Computed values

When B12 Ni3 S8(10-11) (space group R-3m) (nonmagnetic calculation) is calculated with DFT-r2SCAN (remark: may be polar), the surface energy is 0.82 J/m².

We ran r²SCAN+rVV10 on Pd1 Rb2 Te2 (space group Immm) and found that its volume is 34.6 Å³ per atom.

We ran DFT-r2SCAN on Si: the Si(001) surface with 2 P and 2 H added, structure e972ed and found that its energy from the start is 0.37 eV.

We ran DFT-HSE06 on Ba2 Br1 Sb1 (space group R-3m) and found that its calculated least direct gap is 1.57 eV.